First-principles data

Compound	Symmetry	System	Theory	Remark	Result
gaseous Te(iPr)F	-	name: fluoro(isopropyl)tellurium	binary-encounter-Bethe (BEB) theory on Hartree-Fock orbitals with an ωB97M-V threshold	not checked against measurements	total electron impact ionisation cross-section at 10 eV 0.526 Å²; total electron impact ionisation cross-section at 12 eV 1.24 Å²; total electron impact ionisation cross-section at 15 eV 2.42 Å²; total electron impact ionisation cross-section at 20 eV 5.10 Å²; total electron impact ionisation cross-section at 30 eV 9.20 Å²; total electron impact ionisation cross-section at 50 eV 12.6 Å²
amorphous 1:1:4 indium-gallium-zinc oxide	-	O atom (bonded to 4 Zn at 1.99 to 2.09 Å), pristine, quenched model 1	LAK on r2SCAN geometries	such values missed their lab check; a learned potential made the glass; the sign means little, as η is near 1	¹⁷O quadrupolar coupling constant C_Q 1.94 MHz
interstitial Ru atom in fluorinated silicate glass (SiOF) containing 7% F	-	charge state +2, ground-state site in each structural model, averaged over models	r2SCAN	the glass is a bond-switching model	net atomic charge of Ru from Bader analysis 1.43 e; total magnetic moment 4 Bohr magnetons
gaseous FCN⁻	-	doublet, anion of: cyanogen fluoride	ωB97X-D3(BJ)	-	harm. freq. (mode 1/3, ascending) 257 cm⁻¹; harm. freq. (mode 2/3, ascending) 554 cm⁻¹; harm. freq. (mode 3/3, ascending) 1935 cm⁻¹
the reaction Ta(NH2)Cl5* → TaCl5* + NH2* on N-terminated ε-TaN(10-11)	-	-	harmonic transition-state theory on RPBE//rev-vdW-DF2	further bonds break past the saddle	log10 of the forward rate constant in s⁻¹ at 200 °C 12.7; log10 of the forward rate constant in s⁻¹ at 300 °C 12.9; log10 of the forward rate constant in s⁻¹ at 400 °C 13.1; 300 °C reverse rate constant per site at unit coverages, log10(k/s⁻¹) -4.9
second transition state in the aqueous cleavage of the Ga-P bond of Ga(OH)2(H2O)-PH2 (a cluster model of GaP) by acetic acid	-	3 further explicit waters, etchant at 1 mol/L, a path on which the metal first binds the new group; at this point: H transfer	B3LYP-D4/C-PCM	-	Ga(central)–P(leaving) bond length 2.360 Å; imaginary frequency magnitude 1077 cm⁻¹
NO adlayer on the Al/Rh-terminated RhAl(110) surface	-	cell cross-section 1.01 nm^2	rev-vdW-DF2	lies above a mixture of thinner and denser layers in rev-vdW-DF2	work function of the adsorbate-covered surface at 8.9 per nm² 5.76 eV; mean Bader charge per adsorbate at 8.9 per nm² -0.72 e; work function of the adsorbate-covered surface at 9.9 per nm² 5.80 eV; mean Bader charge per adsorbate at 9.9 per nm² -0.65 e
RhSi	Pnma	H migration by the interstitial mechanism, no tunneling, in the slowest direction, nearly isotropic	r2SCAN+rVV10 + harmonic transition-state theory on rescaled r2SCAN geometries and vibrations	not checked against measurements	log10 of the diffusion coefficient in m²/s at 100 °C -12.7; log10 of the diffusion coefficient in m²/s at 400 °C -9.7; log10 of the diffusion coefficient in m²/s at 800 °C -8.5; Arrhenius activation energy Ea of diffusion at 400 °C 0.47 eV; log₁₀[D₀/(m² s⁻¹)] at 400 °C -6.2
ferroelectric orthorhombic HfO2	-	Ta hopping between interstitial positions, path: the lowest for long-range travel along one line, charge +2	r2SCAN	depends on the cell's size; a rival form or path lies close; the supercell may bias an open shell's anisotropy; it may have changed its form; not checked against measurements	Em at +2% biaxial (001) in-plane strain 2.270 eV
gas-phase ion-pair formation e⁻ + Si(allyl)(OMe)3 → Si(allyl)(OMe)2⁺ (rearranged) + OCH3⁻ + e⁻	-	-	r2SCAN-D4//ωB97X-D3(BJ)	not checked against measurements	thermochemical onset at 0 K 9.51 eV
Ge	-	(F_i–Al_Ge) defect complex, at the measured lattice, charge -2, atom: F with 1 Al at 1.80 Å, part of the defect	PBEsol ΔSCF on r2SCAN geometries	such values missed their lab check, which had only other elements; one k-point can split like atoms by about 0.3 eV	F 1s core-level shift with respect to the fluorine interstitial in the -1 charge state 1.11 eV
a vacancy of In in free-standing monolayer InSe	-	-	HSE06	the defect holds the carrier little better than the perfect sheet does; a lower state was found; such values missed their lab check	transition level ε(2+/1+) measured from the VBM -0.59 eV; transition level ε(2+/1+) measured down from the CBM 2.86 eV; Fermi-level position of the +2/+1 charge-state transition, with the vacuum level as zero -7.02 eV
reaction Si(GeH3)Cl3⁺(g) → Si(GeH3)Cl2⁺(g) + Cl(g)	-	-	ωB97M-V//ωB97X-D3(BJ)	not checked against measurements	dissociation energy D_0 2.18 eV
Zr at the (10-12)[1-210] symmetric tilt grain boundary of hcp Ru	-	area per solute atom of 0.69 nm²	RPBE	only its sign in r2SCAN was checked against measurements	change in ideal work of separation per segregant atom, Rice-Wang thermodynamic model, segregant at its most favourable site on either fracture surface (negative if embrittling) -0.39 eV
wurtzite Al0.83Sc0.17N with 2.08% Gd on the cation sublattice	-	zero stress, single Al39Sc8GdN48 SQS, homogeneous polarization switching via the nonpolar h-BN-like phase	LDA	the same calculation in r2SCAN+rVV10 missed its lab check; real films switch at far lower fields	intrinsic Ec from the steepest slope of the path (forward) 17.2 MV/cm; intrinsic coercive field from the maximum slope of the switching path, backward 17.4 MV/cm
amorphous SiO2 with 4.1×10¹⁴ OH/cm²	-	reaction O-H* + HfCpCl3 → O-Hf(C5H5)Cl2* + HCl (HfCpCl3 = trichloro(cyclopentadienyl)hafnium) at a full inhibitor layer of (dimethylamino)trimethylsilane (bound by SiMe3(NMe2) + H* → SiC3H9* + C2H7N; 2.8 per nm²), simulation cell cross-section 1.45 nm²	rev-vdW-DF2//r2SCAN+rVV10	not checked against measurements; one patch of a glass that a learned potential made; the slab has a lower form	transition-state level, with the zero of energy at the separated reactants 1.78 eV; activation energy Ea referenced to the adsorbed state 2.27 eV; shift of the transition-state energy by the inhibitor, inhibited less uninhibited surface, each at its best site 2.10 eV; E(adsorbed products) − E(separated reactants) 1.40 eV; reaction energy from the separated reactants to the separated products 1.13 eV
alpha-Al2O3	R-3c	Ni_Al center, charge +1, atom: O with 1 Ni at 1.88 Å and 3 Al at 1.88 to 2.03 Å, 1.9 Å from the defect	HSE06 ΔSCF on r2SCAN geometries	such values missed their lab check	binding-energy shift of the O 1s photoemission peak from its position in the defect-free material 0.38 eV
gaseous CrO2I2	-	name: diiododioxochromium	CCSD(T)//ωB97X-D3(BJ)	not checked against measurements; a large triples correction; spin-contaminated	adiabatic ionisation potential (AIP) for forming the rearranged cation 10.05 eV; electron affinity (adiabatic) 3.65 eV
RuAl	Pm-3m	free-standing 2.95 nm thick (110) film, 14 atomic layers, 300 K, current along [1-10]	r2SCAN	not checked against measurements; magnetic here, unlike the bulk, perhaps spuriously; functionals differ widely on its moments	ballistic conductance per unit width G/W 35.2 G₀/nm; G_ballistic/A 0.923 ×10¹⁵ S/m²; ballistic conductance per unit area relative to bulk 0.678; σ/σ_bulk in the constant relaxation time approximation with τ = τ_bulk 0.569; percentage of ballistic conductance carried by majority-spin electrons 46 %
clean (110) surface of tungsten	-	MoCl5 adsorbed on a full inhibitor layer of iodoethane (bound by EtI → C2H4* + I* + ½ H2; 2.7 per nm²), simulation cell cross-section 1.48 nm²	optB88-vdW//r2SCAN+rVV10	not checked against measurements; it binds more strongly between the inhibitors; the adsorbed precursor is ionized, so this holds only at about one per cell	adsorption energy for molecular (undissociated) adsorption, negative if favourable -1.58 eV
lone Ir ad-atom on Rh(111)	-	-	PBEsol	functionals disagree on its spin	adatom–Rh bond length (shortest) at the lowest-barrier diffusion transition state 2.37 Å; adatom height at the transition state of the easiest hop, relative to the clean surface's outermost atom 1.85 Å; Bader charge at the transition state of the lowest-barrier hop -0.12 e; abs(ms) of the adatom from Hirshfeld partitioning, saddle point of the lowest-barrier hop 0.45 Bohr magnetons
scandium-doped Hf0.5Zr0.5O2, monoclinic P21/c polymorph, 6.25% cation-site substitution, 1.56% of O sites vacant as compensation	-	fully relaxed, single Hf15Zr15Sc2O63 SQS	r2SCAN	not checked against measurements	energy relative to the polar orthorhombic Pca2_1 phase -55.2 meV per formula unit
gas-phase dissociation GeMe(vinyl) → GeMe + C2H3	-	-	ωB97M-V//ωB97X-D3(BJ)	not checked against measurements	0 K bond dissociation energy 3.18 eV
hcp Ru(0001) (bottom) / OsSi(110) in the CsCl structure (top)	-	from bottom to top, 15:8 cell coincidence, strain no more than 1.2%, close-packed rows aligned	PBEsol + Landauer transport	the same calculation in r2SCAN missed its lab check on sharp joins of pure metals; an idealized interface	specific resistance (resistance × area) 3.73 fΩ m²; average reflection probability R for electrons incident from the lower Ru side 88.1 %; average reflection probability of electrons arriving from the overlying OsSi 59.3 %; Landauer conductance divided by cross-sectional area 0.1976 ×10¹⁵ S/m²
amorphous oxide of In and Ga in the atomic ratio 3:1	-	In atom (bonded to 5 O; 2.81 Å from the defect) at interstitial H (charge +1; as a hydroxyl; nearest metals In at 2.5 Å, In at 2.6 Å, In at 2.8 Å, In at 2.9 Å and In at 2.9 Å)	r2SCAN	such values missed their lab check, which had only other elements; a learned potential made the glass	C_Q (e²qQ/h) of ¹¹⁵In 162 MHz; electric-field-gradient (EFG) asymmetry η 0.23
orthorhombic Y2Ru3Ge5	Ibam	r2SCAN-optimized geometry with lattice parameters c < a < b	LAK	-	ρλ along the a axis at constant λ 88.1 ×10⁻¹⁶ Ω m²; (ρ₀λ)_b, constant mean free path 245 ×10⁻¹⁶ Ω m²; resistivity–mean free path product for transport along c, constant-λ approximation 51.4 ×10⁻¹⁶ Ω m²; resistivity × mean free path (constant MFP, based on direction-averaged conductivity) 86.1 ×10⁻¹⁶ Ω m²
fcc Ag Σ13(431)[-111] STGB	-	-	PBEsol	not checked against measurements	W_sep 1.77 J m⁻²
the reaction SiHCH2CHCH2* → CH2CHCH2* + SiH* on Si-terminated NiSi2(111)	-	-	RPBE//rev-vdW-DF2	not checked against measurements	ΔE_rxn (species adsorbed separately) 0.34 eV
amorphous oxide of Ga and Zn in the atomic ratio 1:1	-	Zn atom (neighbours O at 1.88, 1.94, 1.99 and 2.17 Å; nearest metal Zn at 2.91 Å; 2.65 Å from the defect) at an O vacancy (charge +2; the missing O was bonded to 2 Ga and 1 Zn; nearest metals Zn at 2.7 Å, Ga at 2.7 Å, Ga at 3.1 Å, Zn at 3.7 Å and Ga at 3.8 Å)	r2SCAN	such values missed their lab check; a learned potential made the glass	⁶⁷Zn C_Q 28.2 MHz; electric-field-gradient (EFG) asymmetry η 0.54
β-Ga2O3	-	(Vac_Ga–In_Ga) defect complex, most stable geometry for each charge state	DD-r2SCAN	not checked against measurements	transition level ε(1-/2-) measured from the VBM 2.95 eV; pressure coefficient of the (-1/-2) charge transition level with respect to the valence band edge 13 meV/GPa; pressure derivative of the (-1/-2) level depth below the conduction-band minimum 32 meV/GPa
gaseous OsMe⁺	-	quintet, cation of: methylosmium	ωB97X-D3(BJ)	-	zero-point energy 0.944 eV; lowest harmonic vibrational frequency 579 cm⁻¹; maximum harmonic wavenumber ν̃_max 3130 cm⁻¹
AlSb	-	Ta_i center, chemical potentials referenced to the elemental phases	HSE06	a lower state may be missing; a hybrid suits this metal reservoir poorly; not checked against measurements	formation energy (EF = Eg/2) 3.36 eV; most stable charge state with the Fermi level at midgap 1 e; energy of formation for net charge +2 with the electron chemical potential at the VBM 1.84 eV; energy of formation for net charge +1 with the electron chemical potential at the VBM 2.48 eV; energy of formation for net charge 0 with the electron chemical potential at the VBM 3.52 eV; energy of formation for net charge -1 with the electron chemical potential at the VBM 4.93 eV